Computed values

r2SCAN+rVV10 gives CaCdZnTe2Se (space group C2) a mean electron effective mass of 0.17 electron masses.
r2SCAN gives Na4Mg2Zn2SbAs3 (space group Fmm2) a mean electron effective mass of 0.08 electron masses.
r2SCAN gives tetragonal ordered Rb2S0.5Se0.5 (space group P4/mmm, No. 123) a mean electron effective mass of 0.34 electron masses.
TM gives rhombohedral B5N2P2As (space group R3m, No. 160) (remark: doubtful: the gap is so narrow that the bands may be inverted) a mean electron effective mass of 0.43 electron masses.